Simulation summary

Crystal  Space group  System  measured  Method  Remark  Result
Na3LiAl4O8 (sodium lithium aluminum oxide)  C2, no. 5  neutral vacant O site (Va_O) (site 3 of 4), 32-site supercell, all Δμ = 0 relative to the elemental phases  -  DFT (r2SCAN)  -  ΔEf 6.49 eV
Ge2TeSSe2  -  sheet  -  DFT (PBE)  -  D(E) averaged from about 0.4 eV below to about 0.4 eV above EF 0.337 states/eV per atom
IrCoSi4 (iridium cobalt silicide)  R-3m, no. 166  (11-20) surface plane, thickness t = 5.8 Å  -  DFT (PBEsol)  -  mean nearest-neighbour distance 2.292 Å; film thickness t from the outermost nuclear positions 3.823 Å; shortest interatomic distance 2.235 Å
corundum-type In2O3  R-3c  -  In2O3 (Ia-3): electronic permittivity = 3.95, refractive index = 2.1  DFT (PBEsol)  doubtful  average electronic part of the relative permittivity 5.137; orientationally averaged refractive index in the long-wavelength limit 2.267
RuZr  -  (110) film, about 11 Å thick, with Co for the outermost Ru  -  PBE+SOC  -  D(E) averaged from about 0.2 eV below to about 0.2 eV above EF 0.563 states/eV per atom
Hf2TiNb3N6 (hafnium titanium niobium nitride)  P3m1, no. 156  Se-on-N substitution (Se_N) (site 1 of 6), site fraction 1/24  -  DFT (r2SCAN)  -  length of lattice vector a 3.041 Å; length of lattice vector c 16.63 Å; average bond length at the dopant site (6 nearest neighbors) 2.434 Å; ΔV/V (per-atom volumes) 2.979 %
AlGaS2Te  Imm2, no. 44  I-on-Te substitution (I_Te) (next to 2 Ga), site fraction 1/6  -  DFT (PBE)  -  calculated largest gap near EF 1.470 eV; calculated energy of the lowest unoccupied state relative to the highest occupied state 0.000 eV
MgGeTiSnO6  R3, no. 146  -  -  DFT (PBE)  -  cell volume per atom 12.1 Å^3/atom
lanthanum silver oxysulfide (100)  P4/nmm, no. 129  thickness t = 8.1 Å  -  DFT (PBEsol)  -  IP 4.05 eV
β-tin-type indium monoantimonide (100)  -  thickness t = 5.8 Å  -  DFT (PBEsol)  -  mean nearest-neighbour distance 3.041 Å; film thickness t from the outermost nuclear positions 3.594 Å; shortest interatomic distance 3.041 Å
Co4NiSi10 (cobalt nickel silicide)  C2/m, no. 12  Pt-on-Co substitution (Pt_Co) (site 2 of 2), with 25% platinum  -  r2SCAN+rVV10  -  D(E) averaged from about 0.4 eV below to about 0.4 eV above EF 0.208 states/eV per atom
Re2WO9 (rhenium tungsten oxide)  P-3m1, no. 164  -  -  DFT (LDA)  -  E_form -2.13 eV per atom
ScInAl4N6 (scandium indium aluminum nitride)  Cm, no. 8  -  -  PET-OMAD-S+D3(BJ) (machine-learned potential)  -  VRH shear modulus G 81.67 GPa; VRH Young's modulus 212.6 GPa; ω_max(Γ) of the simulation cell 773.0 cm^-1; ΔH_mix relative to InAl2N3 (Cm) and ScAl2N3 (Cm) 0.709 meV/atom; ν_VRH 0.302; polycrystalline longitudinal elastic wave velocity vl 8.259 km/s
Nb3CoNi7  Cm  -  -  DFT (PBE)  -  E_form -0.27 eV per atom
ZnS  P42/mnm  neutral Zn vacancy, 32-atom cell, S-rich  -  DFT (PBEsol)  -  ΔEf 2.51 eV
Au2InGa2  P63/mmc  neutral Au vacancy, 30-atom cell, from the pure elements  -  r2SCAN+D4  -  ΔEf 1.46 eV
BeFeCoSi (beryllium iron cobalt silicide)  F-43m, no. 216  (110) surface plane, thickness t = 9.4 Å  -  DFT (PBE)  doubtful  work function 4.60 eV
dipotassium tetrabromopalladate  P4/mmm, no. 123  Se-on-Br substitution (Se_Br), site fraction 1/16  -  DFT (PBE)  -  length of lattice vector a 7.581 Å; length of lattice vector c 4.390 Å; d_avg (doped site to nearest atom) 2.366 Å; ΔV/V (per-atom volumes) 0.143 %
NbMoSe3Te  P3m1, no. 156  neutral antisite Mo on the Se sublattice (Mo_Se) (site 2 of 3), biaxially strained by +0.8% in the (0001) plane (ordered-cell indices), supercell of 24 atoms  -  r2SCAN+rVV10  -  D(E) averaged from about 0.4 eV below to about 0.4 eV above EF 0.259 states/eV per atom
diamond cubic Si  Fd-3m  (111) surface, 15.7 Å film, hydrogen-capped  -  HSE06@PBE  -  IP 5.07 eV
Si3CSn2  Imm2, no. 44  -  -  DFT (PBEsol)  -  length of lattice vector a 3.916 Å; lattice parameter b 3.764 Å; length of lattice vector c 16.60 Å; crystallographic density Dx 4.528 g/cm^3; mean nearest-neighbour distance 2.301 Å; average nearest-neighbor distance around C (CN = 4) 2.183 Å
MgZn2O3  C2  (100) surface, 9.7 Å film  -  DFT (PBEsol)  -  mean nearest-neighbour distance 1.927 Å; film thickness t from the outermost nuclear positions 8.085 Å; shortest interatomic distance 1.852 Å
silver bismuth sulphide  R-3m, no. 166  neutral antisite Bi on the Ag sublattice (Bi_Ag), 28-site supercell, all Δμ = 0 relative to the elemental phases  -  PBEsol+D3(BJ)  doubtful: it includes the strain energy of another functional's geometry  ΔEf 0.50 eV
GaAlNAs (11-20)  P3m1, no. 156  thickness t = 5.4 Å  -  DFT (PBE)  -  mean nearest-neighbour distance 2.016 Å; film thickness t from the outermost nuclear positions 4.577 Å; shortest interatomic distance 1.815 Å